Compound; Symmetry; Case; Functional; Remark; Result
gallium(III) arsenide; #216; ordered alloy with Si substituting for 1 of 8 As atoms, charge-neutral Ga8As7Si cell with F-43m symmetry, under [111] uniaxial tensile stress, remaining stresses zero; r2SCAN; -; "stored elastic energy at 1% elongation 0.8 meV/atom; stored elastic energy at 2.5% elongation 4.9 meV/atom; stored elastic energy at 5% elongation 19.6 meV/atom; stored elastic energy at 7.5% elongation 43.8 meV/atom; stored elastic energy at 10% elongation 76.3 meV/atom; stored elastic energy at 12.5% elongation 115.8 meV/atom"
cubic elemental silicon; #227; shear plane (001), shear direction [100], remaining stresses zero; r2SCAN; past the first instability in r2SCAN; "energy increase ΔE relative to the unsheared crystal at 24.5% shear strain 267.4 meV/atom; energy increase ΔE relative to the unsheared crystal at 25.6% shear strain 287.8 meV/atom; energy increase ΔE relative to the unsheared crystal at 28% shear strain 330.7 meV/atom; energy increase ΔE relative to the unsheared crystal at 31.5% shear strain 388.6 meV/atom"